Computed values

Tl8B2Se6BrCl in Amm2, no. 38; r2SCAN meta-GGA; enthalpy of formation -0.5 eV per atom
TbAlGeTe in P3m1, no. 156; DFT (PBEsol); enthalpy of formation -0.7 eV per atom
Zr2RuSi2 in P4/mbm, no. 127; r2SCAN meta-GGA; enthalpy of formation -1.0 eV per atom
Ga12P10Se2S in P21, no. 4; r2SCAN meta-GGA; enthalpy of formation -0.6 eV per atom
NO3Cl (chlorine nitrate) in P21, no. 4; vdW-DF3-opt2; enthalpy of formation -0.2 eV per atom
CaPb4Er4S11 in C2/m; DFT (PBEsol); enthalpy of formation -1.5 eV per atom
PdPtBi in I4/mmm, no. 139; DFT (PBE); enthalpy of formation -0.2 eV per atom
Tc2O5F4 in P-1, no. 2; r2SCAN+rVV10; enthalpy of formation -1.8 eV per atom
Na3Tb(BO3)2 in P212121; r2SCAN meta-GGA; enthalpy of formation -2.7 eV per atom
KLuF4 (potassium lutetium tetrafluoride) in Cmcm, no. 63; r2SCAN meta-GGA; enthalpy of formation -3.9 eV per atom
Re3Os in P63/mmc, no. 194; r2SCAN meta-GGA; enthalpy of formation -0.1 eV per atom
SbNF8 in Cm; r2SCAN+D4; enthalpy of formation -1.6 eV per atom
Cu4ZrTe4 in P-43m, no. 215; r2SCAN+rVV10; enthalpy of formation -0.3 eV per atom
Ba4Hf3PoO12 in P4/mbm, no. 127; HSE06 hybrid DFT; enthalpy of formation -3.0 eV per atom
KNaTl2Se4 in I422, no. 97; r2SCAN+rVV10; enthalpy of formation -0.7 eV per atom
Lu2Rh3Pt in R-3m, no. 166; DFT (PBEsol); enthalpy of formation -0.8 eV per atom
YSe (yttrium monoselenide) in P-6m2, no. 187; r2SCAN meta-GGA; enthalpy of formation -2.0 eV per atom
SrRhH3 in Pm-3m; DFT (PBEsol); enthalpy of formation -0.6 eV per atom
KLaSe2 in P63/mmc, no. 194; r2SCAN+rVV10; enthalpy of formation -2.1 eV per atom
Ag2MnZrS4 in Pm, no. 6; r2SCAN+rVV10; enthalpy of formation -1.0 eV per atom
NaLi3Zn2I8 in P21/m, no. 11; r2SCAN+rVV10; enthalpy of formation -1.1 eV per atom
BaAg2Zn in P4mm, no. 99; r2SCAN meta-GGA; enthalpy of formation -0.1 eV per atom
Cu3TaTe2S2 in Cmm2, no. 35; r2SCAN meta-GGA; enthalpy of formation -0.5 eV per atom
RbNbCl6 in R-3, no. 148; r2SCAN+rVV10; enthalpy of formation -1.8 eV per atom